[DFT-HSE06] RbSnCl2I (P-1), neutral Cl vacancy, 30-atom cell, from the pure elements: E_f = 2.70 eV